Computed values

| Crystal | Space group | System | Theory | Remark | Result |
|---|---|---|---|---|---|
| HF-mediated Si-O bond rupture of Si(C(CH3)3)(OH)2-OSiH3 with H3O⁺ in aqueous solution, a cluster model of a low-dielectric-constant film or silane monolayer | - | 3 further explicit waters, etchant at 1 mol/L, its parts already together, associative path | ωB97M-V/SMD//B3LYP-D4 | this method missed its lab check | electronic energy of the reactant complex relative to the separated reactants -48.9 kJ/mol; electronic energy of the first transition state relative to the separated reactants (Si-F forms and 3 H transfers) 5.1 kJ/mol; electronic energy of the first intermediate relative to the separated reactants (adduct) -43.9 kJ/mol; electronic energy of the second transition state relative to the separated reactants (H transfer) -11.5 kJ/mol; electronic energy of the second intermediate relative to the separated reactants (adduct) -19.0 kJ/mol; electronic energy of the third transition state relative to the separated reactants (H transfer) -14.7 kJ/mol |
| C | Fd-3m, #227 | S_C defect, charge -1, spin 1/2, about C2v symmetry | r2SCAN on HSE06 geometries | probably depends on the cell's size | net spin on all the C atoms 0.74 electrons; net spin on all the S atoms 0.26 electrons |
| zinc-blende GaAs | F-43m, #216 | Hg_Ga defect, charge -1, atom: As with 3 Ga at 2.41 Å and 1 Hg at 2.59 Å, 2.6 Å from the defect | PBEsol ΔSCF on r2SCAN geometries | such values missed their lab check; one k-point can split like atoms by about 0.3 eV | core-level As 3d binding-energy shift (relative to the perfect crystal) -0.50 eV |
| reaction NiCp(NO)* → Ni(Cp)* + NO* on Al/Ni-terminated NiAl(110) precovered with 22.4 Ni per nm² | - | 0.94 nm² cell | harmonic transition-state theory on r2SCAN+rVV10//rev-vdW-DF2 | the same calculation in rev-vdW-DF2 missed its lab check on clean surfaces' barriers; the surface itself rearranges; may include the slab's own magnetism; the layer rearranges into a higher form than its reference, and a lower one may exist; an adsorbed state may be short-lived; may be too fast, as any rise to the separated fragments isn't counted | log10 of the forward rate constant in s⁻¹ (200 °C) 10.8; log10 of the forward rate constant in s⁻¹ (300 °C) 11.0; log10 of the forward rate constant in s⁻¹ (400 °C) 11.2 |
| substrate-free ZrO2 film 6 cation layers thick, cut parallel to the (-111) plane of the monoclinic P21/c crystal | - | bare, doped with 2 In for Zr and 1 O vacancy per 44 Å² cell, dopants in the outermost cation layer | one-shot HSE06 on r2SCAN+rVV10 orbitals and geometries | not checked against measurements; the k-mesh can miss a band edge | ionisation energy (face near the dopants) 7.11 eV; ionisation energy (far face) 7.60 eV; electron affinity (face near the dopants) 2.96 eV; electron affinity (far face) 3.45 eV; theoretical band gap (counting any surface states) 4.15 eV |
| aqueous-phase scission of the silicon–germanium bond in SiF3-Ge(SiH3)3 (a molecular model for SiGe) by the OH⁻ ion | - | 3 further explicit waters, etchant at 1 mol/L, associative path | LC-ωPBE-D3(BJ)/SMD//B3LYP-D4 | this method missed its lab check | Gibbs energy of the first intermediate relative to the separated reactants (adduct, 25 °C) -71.8 kJ/mol; Gibbs energy of the second transition state relative to the separated reactants (Si-Ge breaks, 25 °C) -25.7 kJ/mol; Gibbs energy of the second intermediate relative to the separated reactants (with the bond broken and a new group on the center, 25 °C) -39.3 kJ/mol; Gibbs energy of the third transition state relative to the separated reactants (Si-O forms, 25 °C) -28.7 kJ/mol; Gibbs energy of the third intermediate relative to the separated reactants (with the bond broken and a new group on the center, 25 °C) -43.6 kJ/mol; Gibbs energy of the fourth intermediate relative to the separated reactants (with the bond broken and a new group on the center, 25 °C) -40.4 kJ/mol |
| Ga-substituted polar orthorhombic ZrO2 with Ga on 6.25% of cation sites and 1.56% of the O sites vacant to compensate it | - | (001) film at +3% biaxial strain, one quasi-random Zr30Ga2O63 cell, lowest unconstrained path found for polarization reversal in 32 formula units | r2SCAN+rVV10 | the polar phase is strongly distorted | volume per cation site (at the transition state) 35.21 Å³; theoretical band gap (at the transition state) 3.98 eV |
| reaction of adsorbed Al(C2H5)2 with adsorbed CuI to form adsorbed Al(C2H5)2I and an adsorbed copper atom on Al/Cu-terminated η2-CuAl(001), with cell axes ordered b < c < a | - | - | harmonic transition-state theory on RPBE//rev-vdW-DF2 | - | log10 of the forward rate constant in s⁻¹ (200 °C, per site at unit coverages) 3.6; log10 of the forward rate constant in s⁻¹ (300 °C, per site at unit coverages) 5.2; log10 of the forward rate constant in s⁻¹ (400 °C, per site at unit coverages) 6.3; log10 of the backward rate constant in s⁻¹ (300 °C, per site at unit coverages) 8.3 |
| the reaction SiH2Cl2* → SiH2Cl* + Cl* on Si-terminated CoSi2(111) precovered with 0.7 iPr-dad per nm² | - | 1.49 nm² cell, iPr-dad: 1,4-diisopropyl-1,4-diazabutadiene | optB88-vdW//rev-vdW-DF2 | the same calculation in rev-vdW-DF2 missed its lab check on clean surfaces' barriers | activation barrier from the adsorbed reactant 0.68 eV; reverse activation barrier from the separately adsorbed products 1.46 eV; energy of the transition state relative to the gas-phase reactant 0.12 eV |
| hydroxylated cubic bixbyite Y2O3(111) (3.1 bridging OH/nm²) | - | C atom (in C3H9Si; bonded to 3 H and Si; C-Si 1.88 Å) of reacted SiMe3Cl (split into C3H9Si (on O) and Cl (on Y)), coverage 0.52 per nm² | HSE06 ΔSCF on r2SCAN+rVV10 geometries | its lab check passed, but had no case like this; other products may be lower | core-level C 1s binding energy (from the vacuum level of the adsorbate-free surface, calibrated to one measured line) 288.67 eV |
| HfZrO4 | Pc | Sc on Hf's site next to Y on Zr's site, polar orthorhombic phase, Hf and Zr in alternate (001) planes, charge -1, spin 1/2, about C1 symmetry, nucleus: Y with 8 O at 2.15 to 3.07 Å, part of the defect, 2.37 Å from the atom with the most spin | PBEsol on HSE06 geometries | this charge is never the stable one | net spin on the atom (in its Voronoi cell) -0.002 electrons |
| interstitially incorporated Mo in amorphous GeSe | - | charge 0, mean over cells' lowest sites | r²SCAN | not checked against measurements; a learned potential made the glass | solution energy (against bulk Mo) 0.38 eV; solution energy (against a free Mo atom) -5.24 eV |
| zinc-blende GaP | F-43m, #216 | Mn_Ga defect, charge 0, spin 2, about C3v symmetry | DD-PBE0 on HSE06 geometries | - | net spin on all the Ga atoms 0.13 electrons; net spin on all the Mn atoms 4.22 electrons; net spin on all the P atoms -0.35 electrons |
| amorphous In-Ga-Zn oxide (In:Ga:Zn = 3:1:2) | - | In atom (with a share of the trapped electrons; neighbours O at 2.14, 2.14, 2.23, 2.56 and 2.62 Å; nearest metal In at 3.05 Å; 1.74 Å from the defect) at an O vacancy with one H 2.0 Å away (charge -1; as H on metal; the missing O was bonded to 3 In; the metals nearest to the vacant site are In at 1.7 Å, In at 1.7 Å, In at 2.2 Å, Ga at 3.6 Å and Ga at 3.6 Å) | LAK ΔSCF on r2SCAN geometries | not checked against measurements; a learned potential made the glass; metals trap two of the electrons, and in HSE06 such forms are almost never as stable as charge +1; without the cell's charged background, about 0.2 eV higher per unit of positive charge | core-level In 3d binding-energy shift (relative to its element's mean in the defect-free film) -0.51 eV |
| α-cristobalite SiO2(101) with 4.9 single silanols per nm² | - | band of the symmetric C-H stretch of CH3 bonded to In (2 modes per cell) at the reacting site after the step O-SiMe3* + InMe3 → O-InMe2* + SiMe4 (earlier: SiMe3(NMe2) binds at O-H and loses NMe2 as HNMe2), 1.6 nm² cell | r2SCAN+rVV10 | the product may have lower forms | mean length of the stretching bonds 1.091 Å; Cartesian force constant between the bond's two atoms (along the bond) 30.9 eV/Å² |
| bare monoclinic ZrO2(-111) | - | intact adsorbed GaMe3, coverage 0.75 per nm² | r2SCAN on r2SCAN+rVV10 geometries | - | shift of the vacuum level by the adsorbate (relative to the adsorbate-free surface) -0.10 eV |
| bare monoclinic HfO2(001) | - | etch step *HfCl + HCl(g) → *HfCl-Cl + H (on 1 O), where Cl is shared with Hf (HCl splitting its H-Cl bond; once the site has reacted with 1 HCl), 1.06 nm² cell | transition-state theory on r2SCAN+rVV10 | not checked against measurements; the surface is metastable, as it has a lower form | log10 of the rate of crossing the barrier in s⁻¹ (from the gas at 1 Torr, per free site, 250 °C) 4.8; log10 of the rate of crossing the barrier in s⁻¹ (from the gas at 1 Torr, per free site, 600 °C) 3.9 |
| TiN | Fm-3m, #225 | Y_Ti defect | r²SCAN | not checked against measurements | solution energy (against bulk Y and bulk Ti) 1.57 eV |
| NbC | Fm-3m, #225 | vacancy-mediated migration of Ga, on C's site, paired with a vacancy of C | PBEsol on r2SCAN geometries | the same calculation in r2SCAN missed its lab check; the ideal crystal is unstable in this method | activation energy of diffusion at a fixed vacancy concentration 2.84 eV |
| clean GaN(10-10) slab | - | F atom (bonded to Xe, and to Ga of the surface) of intact adsorbed XeF2, coverage 1.01 per nm² | HSE06 ΔSCF on r2SCAN+rVV10 geometries | its lab check passed, but had no case like this; at best metastable, as a reacted form is lower; less sure, as electrons probably drifted into a level that the hole pulls down | core-level F 1s binding energy (from the vacuum level of the adsorbate-free surface, calibrated to one measured line) 689.74 eV |
| extra Cd atom in porous organosilicate glass (SiCOH) with two methyl groups to three Si | - | charge 0, mean over cells | r²SCAN | the glass is a bond-switching model | Bader charge of Cd (at the transition state of migration) 0.05 e; net spin moment (at the transition state of migration) 0.0 μB; distance from Cd to its nearest atom (at the transition state of migration) 3.08 Å; strain energy of the glass (at the transition state of migration) 0.02 eV |
| near-interface Ga vacancy, HfO2 on (0001) GaN | - | 4.2 Å into the GaN from interface 2, the N face, (000-1), of GaN against HfO2, at a site bonded to 4 N | HISS | one site in one model; the defect moves or rebonds away from this site; includes a wider rearrangement of the stack; the same calculation in HSE06 missed its lab check | transition level above valence band of GaN (+3/-1) 1.65 eV |
| amorphous indium-zinc oxide (1:2 In:Zn) | - | Zn atom (bonded to 4 O; 2.92 Å from the defect) at an O vacancy holding one H (charge -1; as H on metal; the missing O was bonded to 4 Zn; nearest metals Zn at 1.7 Å, Zn at 1.7 Å, Zn at 1.9 Å, Zn at 2.3 Å and Zn at 3.2 Å) | HSE06 on r2SCAN geometries | such values missed their lab check; a learned potential made the glass; it may ionize in a larger cell; metals trap two of the electrons, and in HSE06 such forms are almost never as stable as charge +1 | quadrupole coupling C_Q of ⁶⁷Zn 30.1 MHz |
| SiO2 on Si0.75Ge0.25(110) strained to the silicon lattice | - | Si dangling bond (backed by three Si, a centre of the Pb family) near the interface, 0.7 Å into the Si0.75Ge0.25 from interface 2, total charge 0, reaction: Si• + HF → Si-F + H | r²SCAN | one path at one site in one model; the released atom ends up bonded, not free; only H's modes are counted; not checked against measurements | zero-point correction to the forward barrier (with hydrogen) -0.209 eV; zero-point correction to the forward barrier (with deuterium) -0.148 eV; zero-point correction to the reverse barrier (with hydrogen) -0.079 eV; zero-point correction to the reverse barrier (with deuterium) -0.056 eV; zero-point correction to the reaction energy (with hydrogen) -0.131 eV; zero-point correction to the reaction energy (with deuterium) -0.092 eV |
| alpha-Bi2Te3 | - | Ru_Bi defect | G0W0 from r2SCAN + r2SCAN+rVV10 relaxation energies | spin-orbit coupling matters here, and is left out; less sure for a partly filled d or f shell; a charge may not be stable; not converged with the cell's size; not checked against measurements | transition level above valence band (0/-1) 0.34 eV |
| the reaction MoCp2Cl* → MoCp2* + Cl* on Mo(110) | - | - | rev-vdW-DF2 | this method missed its lab check; an adsorbate's ring lies on the surface, and has nearly left its metal | activation barrier from the adsorbed reactant 0.12 eV |
| ZnSe (F-43m) with Cl on 1.56% of the Se sites (3.4×10²⁰ cm⁻³) | - | periodic array of neutral dopants, at the undoped r2SCAN lattice, no spin-orbit coupling | LAK on r2SCAN geometries | not checked against measurements | Fermi level above the conduction band edge (undoped host with as many electrons in rigid bands) 0.802 eV; density of states at the Fermi level (undoped host with as many electrons in rigid bands) 9.2e+20 per eV per cm³ |
| Al2Ti | Cmmm, #65 | antisite mixing between the sublattices, long-range order parameter 0.74, where 1 is ordered and 0 random, begun with parallel moments | LDA on PBEsol geometries | relaxed without spin | mean size of an atom's magnetic moment 0.00 μB; largest size of an atom's magnetic moment 0.00 μB |
| RuAl(110)/Pca2_1-Hf0.5Zr0.5O2(001)/RuAl(110) heterostructure under short-circuit boundary conditions | - | 8 cation planes thick, ordered alloy, CsCl-type RuAl strained to fit the film, abrupt single-domain model, polarization counted from cubic fluorite, with 1 O added for each outermost cation at its top interface, polarized away from the top interface | PBEsol with a finer k-mesh on r2SCAN+rVV10 geometries | not checked against measurements; an electrode reconstructed; includes any change in the interface's reconstruction | energy change from the stoichiometric interface (relative to O2 at 0 K, uncorrected) -3.32 eV per O added |
| Zn-doped Σ5 (310)[001] symmetric tilt grain boundary of bcc W | - | substituting for W 2.1 Å from the boundary plane, one solute atom per 0.79 nm² | r²SCAN | this method missed its lab check | segregation energy from a substitutional site in bulk W (negative if bound) -0.26 eV |
| Zn2SnO4 (P4122) with Ge on 6.25% of the Zn sites (1.5×10²¹ cm⁻³) | - | periodic array of neutral dopants, site beside 4 O, at the undoped r2SCAN lattice, site symmetry 2, no spin-orbit coupling | TASK on r2SCAN geometries | not checked against measurements; another form is close in energy, and other methods may prefer it | theoretical gap between the doped cell's filled and empty bands (at the sampled k-points) 1.493 eV |
| thermal ALD of TiSi2 on Si-terminated C49-TiSi2(021) (axes a < c < b) from TiI4, then Si2Cl6, then H2 | - | doses: 10 Pa for 2 s then 100 Pa for 10 s then 100 Pa for 10 s, with 5 s purges | a mean-field microkinetic model on rev-vdW-DF2 (worse than guessing on published processes) | this model missed its lab check; no growth of TiSi2; that may be false, as this functional puts deposition too far uphill | net Si growth per cycle (100 °C) 0.00 atoms/nm²; net Ti growth per cycle (100 °C) 0.00 atoms/nm²; net Si growth per cycle (200 °C) 0.00 atoms/nm²; net Ti growth per cycle (200 °C) 0.00 atoms/nm²; net Si growth per cycle (300 °C) 0.011 atoms/nm²; net Ti growth per cycle (300 °C) 0.012 atoms/nm² |